Within PBEsol on r2SCAN geometries, dissolved Co in NiSi (space group Pnma) (rich limits set by the pure elements or spontaneous vacancies, ignoring other compounds) (remark: the same calculation in r2SCAN missed its lab check; this route is in doubt) is found to have a Ni-rich equilibrium activation enthalpy of diffusion via V_Si, with its most stable site as the zero of energy of 2.79 eV and a Si-rich equilibrium activation enthalpy of diffusion via V_Si, with its most stable site as the zero of energy of 6.34 eV.
Within transition-state theory on rev-vdW-DF2//r2SCAN+rVV10, the reaction [C2H5S]* + Ru(EtCp)2 → EtCp* + [C2H5S]Ru(EtCp) (Ru(EtCp)2 = bis(ethylcyclopentadienyl)ruthenium) at a full inhibitor layer of ethanethiol (bound by EtSH → C2H5S* + ½ H2; 6.1 per nm²) on clean Cu(111) surface (lateral cell area 1.48 nm², under 10 Pa of gas) (remark: not checked against measurements; a higher saddle may lie on the way; a surface atom is drawn up, over an unknown barrier; an inhibitor lifts off the surface, over an unknown barrier; from a constrained structure, not a true saddle; with estimated vibrations) is found to have an Arrhenius E<sub>a</sub> of the reaction from the adsorbed state at 250 °C of 3.76 eV, a log10 of the rate constant from the adsorbed state in s⁻¹ at 250 °C of -22.3 and a log10 of the reaction probability at 250 °C of -39.3.
Within rev-vdW-DF2 with spin-orbit coupling, a bilayer of H-WSTe (S-W-Te from the bottom) on MoSe2 in AbA CaC stacking (sites lettered from the bottom, anions in capitals, strained to a common lattice) (remark: not checked against measurements) is found to have a Γ-point valence band edge referenced to the upper vacuum level of -3.836 eV, a proportion of the valence-band-edge state localised in layer 1 from the bottom of 55 %, a proportion of the valence-band-edge state localised in layer 2 from the bottom of 45 %, an E<sub>CBM</sub> at wave vector 0.56 × ΓK w.r.t. the vacuum above the top surface of -3.350 eV, a layer-resolved CBM weight (layer 1, numbered bottom to top) of 5 % and a layer-resolved CBM weight (layer 2, numbered bottom to top) of 95 %.
SiIN(CH<sub>3</sub>)<sub>2</sub>* → N(CH<sub>3</sub>)<sub>2</sub>* + SiI* on Si-terminated tetragonal WSi<sub>2</sub>(112) was studied in r2SCAN+rVV10//rev-vdW-DF2 (remark: the same calculation in rev-vdW-DF2 missed its lab check), where its transition-state energy relative to the adsorbed reactant equals 0.10 eV.
Within LAK on r2SCAN geometries, an In atom (bonded to 5 O and 1 H; to 5 O without the defect; 2.17 Å from the defect) at an O vacancy holding two H (charge 0; as two H on metals; the missing O was bonded to 2 In and 2 Zn; nearest metals Zn at 2.1 Å, In at 2.2 Å, Zn at 2.6 Å, In at 3.2 Å and Ga at 3.4 Å) in amorphous InGaZnO<sub>4</sub> with a low mass density of 5.24 g cm⁻³ (remark: such values missed their lab check, which had only other elements; a learned potential made the glass; includes a lasting rearrangement of the glass; the sign means little, as η is near 1) is found to have a C_Q(¹¹⁵In) of -201 MHz.
The band of the Al-N stretch of NH2 bonded to Al (mixed with the motion of the slab's own bonds; one mode per cell) at the reacting site after the step N-H* + HfCl4 → N-HfCl3* + HCl on (10-10) surface of AlN with one NH<sub>2</sub> group bonded to each outermost aluminum and one hydrogen atom to each outermost nitrogen (cell covering 0.9 square nanometres) was studied in r2SCAN+rVV10 (remark: noisy force constants; the product may have lower forms), where its longitudinal Cartesian force constant between the bonded atoms equals 16.1 eV/Å² and its proportion of the band due to the named motion equals 73 %.
Within r2SCAN+rVV10, cation–anion co-doped tetragonal Hf<sub>0.5</sub>Zr<sub>0.5</sub>O<sub>2</sub> (P42/nmc) with Y on 6.25% of cation sites and F on 3.12% of anion sites (fully relaxed, single Hf<sub>15</sub>Zr<sub>15</sub>Y<sub>2</sub>O<sub>62</sub>F<sub>2</sub> SQS) (remark: not checked against measurements) is found to have a K<sub>VRH</sub> of 190 GPa and a Hill-averaged shear modulus of 63 GPa.
An O atom (bonded to 2 In and 1 Ga; 3.62 Å from the defect) at interstitial H (charge +1; as a hydroxyl; nearest metals In at 2.5 Å, In at 2.7 Å, In at 2.7 Å, In at 2.9 Å and Ga at 2.9 Å) in amorphous mixed oxide of indium, gallium and zinc in the atomic proportions 3:2:1 was studied in LAK on r2SCAN geometries (remark: such values missed their lab check; a learned potential made the glass), where its ¹⁷O QCC (C_Q) equals 3.14 MHz.
Within HSE06-D3(BJ)//r2SCAN+rVV10, the reaction [C4H10O3P]H* + HfCl4 → [C4H10O3P]HfCl3* + HCl at a full inhibitor layer of butylphosphonic acid (bound by BuPO3H2 + OH* → PC4H10O3* + H2O; 3.4 per nm²) on a-TiO<sub>2</sub> slab with 4.1 surface OH per nm² (cell footprint 1.46 nm²) (remark: not checked against measurements; one patch of a glass that a learned potential made) is found to have an overall reaction energy, separated reactants to separated products of -0.86 eV.
Within r2SCAN, an O atom (bonded to 1 Ga and 2 Zn; 3.21 Å from the defect) at an O vacancy holding two H (charge +2; as one H on metal and a hydroxyl; the missing O was bonded to 1 In, 2 Ga and 1 Zn; nearest metals Zn at 1.8 Å, In at 2.0 Å, Ga at 2.4 Å, Ga at 2.8 Å and Ga at 3.2 Å) in amorphous mixed oxide of indium, gallium and zinc in the atomic proportions 1:2:1 (remark: not checked against measurements; a learned potential made the glass; includes a lasting rearrangement of the glass; without the cell's charged background, about 0.2 eV higher per unit of positive charge; with the core hole its sign may differ) is found to have an initial-state oxygen 1s core-electron binding energy minus its mean value in the film without defects of -0.16 eV and an initial-state O 1s core-level shift (CLS) from the same atom's binding energy in the pristine structure of 0.21 eV.
A Zn atom (bonded to 4 O; 2.48 Å from the defect) at interstitial H (charge -1; as H on metal; nearest metals Zn at 1.7 Å, Zn at 1.8 Å, Zn at 2.5 Å, Zn at 2.6 Å and Zn at 3.0 Å) in amorphous ternary oxide containing indium and zinc in a mole ratio of 1 to 3 was studied in r2SCAN (remark: not checked against measurements; a learned potential made the glass; usually not the lowest form at this charge; includes a lasting rearrangement of the glass; without the cell's charged background, about 0.2 eV higher per unit of positive charge; with the core hole its sign may differ), where its initial-state zinc 1s core-electron binding energy minus its mean value in the film without defects equals 0.05 eV and its initial-state Zn 1s core-level shift (CLS) from the same atom's binding energy in the pristine structure equals 0.08 eV.
Within r2SCAN with HSE06 band edges, Ni on Si's site in zinc-blende GeSi (space group F-43m) (in the growth that favours it most, with chemical potentials relative to the elements of -1.05 eV for Ni and 0 eV for Si) (remark: not checked against measurements) is found to have a formation energy (charge 0, Fermi level at VBM) of 2.67 eV, a formation energy (charge -1, Fermi level at VBM) of 3.24 eV, a formation energy (charge -2, Fermi level at VBM) of 4.29 eV and a formation energy for E<sub>F</sub> in the middle of the band gap of 2.67 eV.
Within LAK, B1 ZrC (structure optimized with r2SCAN) is found to have a Sharvin conductance per unit area through the (001) plane of 0.218 ×10¹⁵ S/m², a Sharvin conductance per unit area through the (110) plane of 0.230 ×10¹⁵ S/m² and a Sharvin conductance per unit area through the (111) plane of 0.241 ×10¹⁵ S/m².
NO-covered Al-terminated Al<sub>3</sub>Ti(110) (1.4 nm² of surface per periodic cell) was studied in rev-vdW-DF2 (remark: not checked against measurements; the surface itself rearranges; at best metastable in rev-vdW-DF2), where its adsorption energy per adsorbate averaged over the adlayer, 2.9 per square nanometre, negative if bound equals -3.04 eV and its adsorption energy per adsorbate averaged over the adlayer, 5.7 per square nanometre, negative if bound equals -2.75 eV.
Within r2SCAN ΔSCF on r2SCAN+rVV10 geometries, a Si atom (bonded to 4 F) of intact adsorbed SiF4 on clean Mo(110) surface (adsorbed at a surface density of 0.89 × 10¹⁴ per cm²) (remark: its lab check passed, but had no case like this; at best metastable, as a reacted form is lower) is found to have a BE(Si 2p3/2) relative to the Fermi edge with single-line experimental calibration of 102.42 eV.
the reaction SiHCl3* → SiCl3* + H* on Si-terminated NiSi2(111) was studied in r2SCAN+rVV10//rev-vdW-DF2 (remark: the same calculation in rev-vdW-DF2 missed its lab check), where its transition-state energy relative to the adsorbed reactant equals 0.61 eV and its transition-state energy relative to the gas-phase reactant equals 0.20 eV.
A complex of a B dopant on a Ga site and interstitial N in GaN (charge +1, spin 1, about Cs symmetry, nucleus: Ga with 4 N at 1.93 to 1.96 Å, 4.27 Å from the atom with the most spin, mean of 2 alike) was studied in DD-PBE0 on HSE06 geometries, where its ⁶⁹Ga quadrupole coupling constant equals 7.00 MHz and its spin density integrated over the atom's Voronoi cell equals 0.008 electrons.
the electron-impact fragmentation of WCl<sub>3</sub>Br gas into the cation WCl<sub>3</sub>⁺ and the atomic anion Br⁻ was studied in r2SCAN-D4//ωB97X-D3(BJ) (remark: not checked against measurements; a ground state's spin is unsure), where its thermochemical reaction threshold ΔE(0 K) equals 8.17 eV.
the gas-phase reaction SiMe(OH)3 → SiMe(OH)2 + OH was studied in ωB97M(2)//PBE0-D3(BJ) (remark: not checked against measurements), where its bond dissociation enthalpy (BDE) at 298 K equals 569.8 kJ mol⁻¹.
Within harmonic transition-state theory on RPBE//rev-vdW-DF2, CCCC* → 2 C2* on Si-terminated TaSi<sub>2</sub>(10-12) is found to have a log10 of the forward rate coefficient in s⁻¹ at 200 °C of -1.6, a log10 of the forward rate coefficient in s⁻¹ at 300 °C of 1.1, a log10 of the forward rate coefficient in s⁻¹ at 400 °C of 2.9 and a log10 of the reverse rate coefficient in s⁻¹ per surface site at 300 °C, for unit coverages of the reacting species of 7.4.
a 7-layer-thick WSe<sub>2</sub> film stacked AbA-BcB-CaC-AbA-BcB-CaC-AbA (site order: bottom to top, uppercase = anion) was studied in r2SCAN+rVV10, where its fixed lattice constant (a = a<sub>monolayer</sub>) equals 3.303 angstrom, its electrostatic potential offset between vacuum plateaus (top minus bottom) equals -294.9 mV and its OOP 2D polarization (positive when pointing up) equals -2.611 pC/m.
Within B3LYP-D4/C-PCM, the fourth transition state in the aqueous cleavage of the Si-O bond of Si(OSiH3)2(NH2)-OSiH3 (a cluster model of silicon oxynitride) by H3PO4 (3 further explicit waters, etchant at 1 mol/L, associative path; at this point: Si-O breaks) is found to have a Si–O_LG distance (LG: leaving group) of 2.958 angstrom and an imaginary-mode frequency ν<sub>i</sub> (magnitude) of 50 1/cm.
Within B2GP-PLYP-D3(BJ)//ωB97X-D3(BJ), dissociative ionization of gaseous PbH<sub>4</sub> into PbH<sub>3</sub> + H⁺ + 2 e⁻ by electron impact (remark: not checked against measurements) is found to have a thermochemical reaction threshold ΔE(0 K) of 16.33 eV.
the gas-phase dissociative electron attachment e⁻ + MeNHNH2 → CH3NNH2⁻ + H (parent molecule: methylhydrazine) was studied in B2GP-PLYP-D3(BJ)//ωB97X-D3(BJ) (remark: not checked against measurements), where its thermochemical reaction threshold ΔE(0 K) equals 3.38 eV.
Within transition-state theory on r2SCAN+rVV10, the etch step CH3Cl(g) → CH3 (on 1 N) + Cl (on 1 Si) (CH3Cl breaking its C-Cl bond) on bare (0001) surface of β-Si<sub>3</sub>N<sub>4</sub> (simulation cell with a 1.50 nm² cross-section parallel to the surface) (remark: not checked against measurements; the surface is metastable, as it has a lower form) is found to have a log10 of the reaction rate per free site (s⁻¹) from the gas at 1 Torr and 250 °C of 2.9, a log10 of the reaction rate per free site (s⁻¹) from the gas at 1 Torr and 600 °C of 2.4, a log10 of the rate constant (s⁻¹) from the adsorbed state at 25 °C of -3.1, a log10 of the rate constant (s⁻¹) from the adsorbed state at 250 °C of 3.4 and a log10 of the rate constant (s⁻¹) from the adsorbed state at 600 °C of 6.9.
One Ar atom in amorphous SiO<sub>2</sub> network averaging 1/6 OH group per Si atom (model stoichiometry Si<sub>36</sub>O<sub>75</sub>H<sub>6</sub>) was studied in transition-state theory on r2SCAN on r2SCAN+rVV10 geometries (remark: not checked against measurements; the glass is a bond-switching model; uncertain by an order of magnitude or more; a real film may be far more permeable), where its log10 permeability in mol/(m s Pa) at 25 °C (dilute-gas limit, median of 5 cells) equals -33.5, its log10 permeability in mol/(m s Pa) at 200 °C (dilute-gas limit, median of 5 cells) equals -26.3 and its log10 permeability in mol/(m s Pa) at 400 °C (dilute-gas limit, median of 5 cells) equals -22.6.
The reaction Si-N + HBr → Si-Br + H-N of one molecule with one Si-N bond in hydrogenated a-SiCN containing 39 atom % H (Si<sub>36</sub>N<sub>22</sub>C<sub>28</sub>H<sub>54</sub> supercell) (one representative 1.77 Å bond, attacked Si coordinated by 1 N and 3 C, leaving N by 3 Si at 113° and 119° to that bond) was studied in transition-state theory on r2SCAN+rVV10 (remark: not checked against measurements; the glass is a bond-switching model; may be several orders of magnitude too high; the highest of 2 saddles; the molecule is no longer intact at the start; rough, as the saddle's unstable mode wasn't resolved; no tunnelling or back reaction), where its log10(k/s⁻¹) at 25 °C, with the molecule already next to the bond equals -13.0.
Within binary-encounter-Bethe (BEB) theory on Hartree-Fock orbitals with an ωB97M-V threshold, gaseous YO (name: yttrium monoxide) (remark: not checked against measurements; Hartree-Fock's electronic state may differ from DFT's) is found to have a k<sub>iz</sub> (Maxwellian, T<sub>e</sub> = 2 eV) of 2e-15 m³/s, a k<sub>iz</sub> (Maxwellian, T<sub>e</sub> = 3 eV) of 7.8e-15 m³/s, a k<sub>iz</sub> (Maxwellian, T<sub>e</sub> = 5 eV) of 2.6e-14 m³/s and a k<sub>iz</sub> (Maxwellian, T<sub>e</sub> = 10 eV) of 8.1e-14 m³/s.
Within optB88-vdW//rev-vdW-DF2, the reaction Al(dmap)(CH3)* → Al(dmap)* + CH3* on Al-terminated θ-CuAl2(001) (dmap: 1-dimethylamino-2-propoxide) (remark: the same calculation in rev-vdW-DF2 missed its lab check) is found to have a transition-state energy relative to the adsorbed reactant of 0.58 eV.
Ir(CH<sub>3</sub>C(O)CC(CH<sub>3</sub>)O)(CO)<sub>2</sub>* → Ir(CO)<sub>2</sub>* + CH<sub>3</sub>C(O)CC(CH<sub>3</sub>)O* on Ir(111) was studied in r2SCAN+rVV10//rev-vdW-DF2 (remark: this method puts whole depositions too far uphill), where its ΔE<sub>r</sub> (each adsorbed species calculated separately) equals 0.18 eV.
Within RPBE//rev-vdW-DF2, CH<sub>3</sub>CH(CH<sub>3</sub>)CH<sub>3</sub>(a) → CH<sub>3</sub>C(CH<sub>3</sub>)CH<sub>3</sub>(a) + H(a) on the Ru(0001) facet (remark: not checked against measurements) is found to have a ΔE<sub>r</sub> (each adsorbed species calculated separately) of 0.67 eV.
A Zn atom (bonded to 6 O; to 5 O without the defect; 2.66 Å from the defect) at interstitial H (charge +1; as a hydroxyl; nearest metals In at 2.5 Å, In at 2.6 Å, Zn at 2.7 Å, In at 2.8 Å and Zn at 2.8 Å) in amorphous mixed oxide of indium, gallium and zinc in the atomic proportions 1:1:2 was studied in r2SCAN (remark: not checked against measurements; a learned potential made the glass; without the cell's charged background, about 0.2 eV higher per unit of positive charge; with the core hole its sign may differ), where its initial-state zinc 1s core-electron binding energy minus its mean value in the film without defects equals -0.22 eV and its initial-state Zn 1s core-level shift (CLS) from the same atom's binding energy in the pristine structure equals 0.18 eV.